{"formula": "Hf2Ir2BiSb", "sg": "P-4m2", "xc": "GGA-PBEsol", "calculated lowest direct bandgap [eV]": 0.250}
{"formula": "KTlPb₂Cl₆", "sg": "R3, No. 146", "case": "+2% equibiaxial strain in (101̄0)", "xc": "HSE", "calculated lowest direct bandgap [eV]": 3.868}
{"formula": "ScInSe3", "sg": "P21/m", "xc": "DD-RSH-CAM", "calculated lowest direct bandgap [eV]": 2.345}
{"formula": "TiMoSSe3", "sg": "P3m1", "case": "-0.8% biaxial strain in the (0001) plane", "xc": "HISS", "remark": "doubtful", "calculated lowest direct bandgap [eV]": 1.273}
{"formula": "CuBiS2", "sg": "Pnma", "case": "-2.4% uniaxial strain along [001], other dimensions held", "xc": "sX-LDA", "calculated lowest direct bandgap [eV]": 1.412, "experiment": "unstrained CuBiS2 (Pnma): band gap 1.65 eV (approximate value)"}
{"formula": "GaSn₃C₃N", "sg": "Pm, No. 6", "xc": "TASK", "calculated lowest direct bandgap [eV]": 1.236}
{"formula": "strontium disulfide (SrS₂)", "sg": "I4/mcm, No. 140", "xc": "DD-PBE0", "calculated lowest direct bandgap [eV]": 3.255}
{"formula": "HfZrTiTeS₅", "sg": "P1, No. 1", "xc": "HSE06+D3(BJ)", "calculated lowest direct bandgap [eV]": 1.431}
{"formula": "ordered AlAs₀.₄Sb₀.₆", "sg": "I4̄m2, No. 119", "case": "-2% equibiaxial strain in (001)", "xc": "mBJ", "calculated lowest direct bandgap [eV]": 1.429}
{"formula": "N₂SeS₂O₂", "sg": "C2/c, No. 15", "xc": "LDA", "calculated lowest direct bandgap [eV]": 1.284}
{"formula": "ruthenium tetroxide (RuO₄)", "sg": "I4̄2m, No. 121", "case": "at p = 3 GPa", "xc": "MN12-SX", "calculated lowest direct bandgap [eV]": 3.924}
{"formula": "ordered Zr₀.₇₅Ti₀.₂₅O₂", "sg": "P4̄3m, No. 215", "case": "-0.8% equibiaxial strain in (001)", "xc": "AM05", "calculated lowest direct bandgap [eV]": 3.433}
{"formula": "In4AlPAs4", "sg": "Imm2", "case": "+3% uniaxial strain along [100], other dimensions held", "xc": "SOGGA11", "calculated lowest direct bandgap [eV]": 0.162}
{"formula": "K₂Ca₂PAs", "sg": "P4mm, No. 99", "xc": "r2SCANh", "calculated lowest direct bandgap [eV]": 2.583}
{"formula": "strontium nitride hydride (Sr₂NH)", "sg": "P3̄m1, No. 164", "case": "cell parameters taken from Ba₂NH", "xc": "evGW0@PBEsol", "calculated lowest direct bandgap [eV]": 2.821}
{"formula": "NaIn₂ClBr₂", "sg": "I4/mmm, No. 139", "xc": "evGW@r2SCAN", "calculated lowest direct bandgap [eV]": 3.127}